{"compound": "In2B4N3P3", "space_group": "Cm", "method": "PBE+D4", "density of states within about 0.4 eV of the Fermi level [states/eV per atom]": 0.172}
{"compound": "GeSi4C", "space_group": "P3m1", "system": "Sb substituting for Ge, 1 in 4", "method": "optB88-vdW", "density of states within about 0.4 eV of the Fermi level [states/eV per atom]": 0.125}
{"compound": "Hf4WC5", "space_group": "Immm", "method": "RPBE", "density of states within about 0.4 eV of the Fermi level [states/eV per atom]": 0.254}
{"compound": "LuNbSe4", "space_group": "P-6m2", "system": "-1% biaxial strain in the (0001) plane", "method": "PBE+D3(BJ)", "remark": "doubtful", "density of states within about 0.4 eV of the Fermi level [states/eV per atom]": 0.761}
{"compound": "Hf2ZrC3", "space_group": "P-3m1", "system": "phosphorus at the carbon position (P_{C}) (next to 3 Hf and 3 Zr), on 1 of 12 sublattice sites", "method": "revPBE", "density of states within about 0.4 eV of the Fermi level [states/eV per atom]": 0.168}
{"compound": "WTiMo2Te8", "space_group": "Pm", "method": "vdW-DF2", "density of states within about 0.4 eV of the Fermi level [states/eV per atom]": 0.448}
{"compound": "NbMoSSe3", "space_group": "P3m1", "system": "neutral vacancy on the selenium sublattice (V_{Se}) (site 1 of 3), supercell of 24 atoms", "method": "PBE+D2", "density of states within about 0.4 eV of the Fermi level [states/eV per atom]": 0.290}
{"compound": "Pt2Mo-type VNi2", "space_group": "Immm", "system": "-0.5% biaxial strain in the (100) plane", "method": "DFT-r2SCAN", "density of states within about 0.4 eV of the Fermi level [states/eV per atom]": 0.821}
{"compound": "CoCuSn2", "space_group": "P-3m1", "system": "zinc at the cobalt position (Zn_{Co}), dopant: Zn, 11.1%", "method": "DFT-PBEsol", "density of states within about 0.4 eV of the Fermi level [states/eV per atom]": 0.618}
{"compound": "Ag2InSn", "space_group": "P4/mmm", "method": "DFT-r2SCAN", "density of states within about 0.4 eV of the Fermi level [states/eV per atom]": 0.323}
{"compound": "NiCu3Al4", "space_group": "P4/mmm", "system": "indium at the aluminum position (In_{Al}) (14-fold site), dopant: In, 25%", "method": "revTPSS", "density of states within about 0.4 eV of the Fermi level [states/eV per atom]": 0.232}
{"compound": "SrPbHfRuO6", "space_group": "Pmmm", "method": "DFT (LDA)", "density of states within about 0.4 eV of the Fermi level [states/eV per atom]": 0.438, "largest spin moment on one atom [μB]": 0.000}
{"compound": "TaMoSe4", "space_group": "P-6m2", "system": "neutral molybdenum antisite on the tantalum site (Mo_{Ta}), 24-atom supercell at -0.75% (0001) epitaxial strain", "method": "DFT (LDA)", "remark": "doubtful", "density of states within about 0.4 eV of the Fermi level [states/eV per atom]": 0.329}
{"compound": "CSi3", "space_group": "R3m", "method": "PBE+D3", "remark": "doubtful", "density of states within about 0.4 eV of the Fermi level [states/eV per atom]": 0.198}
{"compound": "NbSi3C4", "space_group": "P3m1", "system": "Al substituting for Si (site 2 of 3), 1 in 12", "method": "DFT-r2SCAN", "remark": "doubtful: the average over energy may be far from the value at the Fermi level itself, and can even change the other way", "density of states within about 0.4 eV of the Fermi level [states/eV per atom]": 0.225}
{"compound": "Li2AgIn2", "space_group": "R3m", "method": "DFT-r2SCAN", "density of states within about 0.4 eV of the Fermi level [states/eV per atom]": 0.202}
{"compound": "NaAg2", "space_group": "Fd-3m", "system": "neutral Na vacancy, 24-atom cell", "method": "DFT-PBEsol", "density of states within about 0.4 eV of the Fermi level [states/eV per atom]": 0.272}
{"compound": "GeSe2", "space_group": "P-3m1", "system": "neutral oxygen interstitial (O_{i}), supercell of 27 atoms", "method": "DFT-PBE", "density of states within about 0.4 eV of the Fermi level [states/eV per atom]": 0.269}
{"compound": "NbWS2Se2", "space_group": "P-6m2", "system": "neutral vacancy on the selenium sublattice (V_{Se}), supercell of 24 atoms", "method": "DFT-PBE", "density of states within about 0.4 eV of the Fermi level [states/eV per atom]": 0.305}
{"compound": "Mn2CoCuSb2", "space_group": "R3m", "system": "neutral Mn vacancy (4-fold site), 24-atom cell", "method": "DFT-PBEsol", "density of states within about 0.4 eV of the Fermi level [states/eV per atom]": 0.449, "spin polarisation near the Fermi level [%]": 45.24, "net spin moment of the cell [μB]": 25.39, "largest spin moment on one atom [μB]": 3.631}
{"compound": "PdAu2Ag", "space_group": "P2/m", "system": "magnesium at the gold position (Mg_{Au}) (next to 2 Ag, 6 Au and 4 Pd), dopant: Mg, 6.25%", "method": "DFT-PBEsol", "density of states within about 0.4 eV of the Fermi level [states/eV per atom]": 0.322}
{"compound": "SnCuO2", "space_group": "P4mm", "system": "neutral copper antisite on the tin site (Cu_{Sn}), supercell of 32 atoms", "method": "PBE+D3(BJ)", "remark": "doubtful: the average over energy may be far from the value at the Fermi level itself, and can even change the other way", "density of states within about 0.4 eV of the Fermi level [states/eV per atom]": 0.445}
{"compound": "MoSiC2", "space_group": "P63mc", "method": "DFT-PBEsol", "density of states within about 0.4 eV of the Fermi level [states/eV per atom]": 0.509}
{"compound": "HfZrTa2Te8", "space_group": "P2/m", "system": "niobium at the tantalum position (Nb_{Ta}) (site 2 of 2), on 1 of 4 sublattice sites", "method": "DFT-PBE", "density of states within about 0.4 eV of the Fermi level [states/eV per atom]": 0.456}
{"compound": "ZrTe", "space_group": "P-6m2", "system": "titanium at the zirconium position (Ti_{Zr}), dopant: Ti, 25%", "method": "DFT-PBEsol", "density of states within about 0.4 eV of the Fermi level [states/eV per atom]": 0.337}
{"compound": "LaCo2B2", "space_group": "I4/mmm", "system": "neutral vacancy on the cobalt sublattice (V_{Co}), supercell of 25 atoms", "method": "DFT-PBEsol", "density of states within about 0.4 eV of the Fermi level [states/eV per atom]": 0.512}
{"compound": "La2GaAl2As", "space_group": "Imm2", "system": "neutral lanthanum antisite on the gallium site (La_{Ga}), supercell of 30 atoms", "method": "DFT-PBE", "density of states within about 0.4 eV of the Fermi level [states/eV per atom]": 0.390}
{"compound": "AuCuSb2", "space_group": "P-3m1", "system": "Ag substituting for Cu, 1 in 9", "method": "DFT-PBEsol", "remark": "doubtful: the k-mesh, or the interpolation on it, may be too coarse", "density of states within about 0.4 eV of the Fermi level [states/eV per atom]": 0.402}
{"compound": "Fe9CoPt2", "space_group": "P2/m", "method": "DFT-PBEsol", "density of states within about 0.4 eV of the Fermi level [states/eV per atom]": 0.827, "spin polarisation near the Fermi level [%]": -39.18, "largest spin moment on one atom [μB]": 2.751}
{"compound": "MoAlB MAB phase", "system": "tungsten at the molybdenum position (W_{Mo}), dopant: W, 25%", "method": "DFT (LDA)", "density of states within about 0.4 eV of the Fermi level [states/eV per atom]": 0.222}
{"compound": "MnBi", "space_group": "P63/mmc", "system": "(11-20) surface, 8.6 Å film", "method": "DFT (LDA)", "density of states within about 0.4 eV of the Fermi level [states/eV per atom]": 0.765, "spin polarisation near the Fermi level [%]": -19.38, "largest spin moment on one atom [μB]": 3.558}
{"compound": "Sn3N2P2", "space_group": "P2_1/m", "system": "sulfur at the phosphorus position (S_{P}) (5-fold site), on 1 of 8 sublattice sites", "method": "DFT-PBEsol", "density of states within about 0.4 eV of the Fermi level [states/eV per atom]": 0.129}